Calculated properties

formula; system; method; remark; ΔΔE_TS (covered − clean, each vs. gas phase) [eV]
the reaction Mo(CO)2* → Mo(CO)* + CO* on Mo(321) precovered with 10.8 N per nm²; 1.11 nm² cell; r²SCAN+rVV10//rev-vdW-DF2; "the same calculation in rev-vdW-DF2 missed its lab check on clean surfaces' barriers; the layer has a lower arrangement that the search missed; the surface itself rearranges; the layer rearranges into a higher form than its reference, and a lower one may exist; the search may have missed a lower arrangement of the layer; only an estimate, as no saddle converged"; 1.48